Computed values

Task: estimate the DFT-LDA result for a neutral N vacancy defect (Vac_N) (next to 4 Sc and 2 Y) in YSc4N5 (C2/m, monoclinic) (30-atom supercell, elemental reference states) (remark: doubtful: it includes the strain energy of another functional's geometry).
Answer: defect formation enthalpy ΔHf 3.8 eV

Q: What does MACE-MPA-0 (machine-learned potential) give for the (1 0 0) surface of In2GaAs2Sb (Imm2, orthorhombic) (slab thickness = 8.6 Å)?
A: The E_surf is 0.4 J m⁻².

Q: What does DFT-LDA give for ScNbO4 (Cmc21, orthorhombic)?
A: The mean atomic volume is 12 Å³ per atom.

Q: What does GGA-PBEsol give for Hf5MnAs4 (C2/m, monoclinic)?
A: The mean interatomic distance between manganese and its 8 nearest neighbouring atoms is 2.715 angstrom and the mean interatomic distance between hafnium and its 8 nearest neighbouring atoms is 2.824 angstrom.